Computed values

rev-vdW-DF2 gives O at a subsurface interstitial site of Al-terminated Al3Ta(110) (the most weakly bound atom of an adsorbed layer of 4.3 O atoms/nm² (3 per cell), with the others left on the surface, most stable site up to 2.15 Å deep) a vibrational wavenumber of O in the frozen host (lowest of its three modes) of 177 cm⁻¹, a wavenumber ν̃ of the second highest of three localised oxygen vibrations in a static lattice of 435 cm⁻¹ and a vibrational wavenumber of O in the frozen host (highest of its three modes) of 606 cm⁻¹.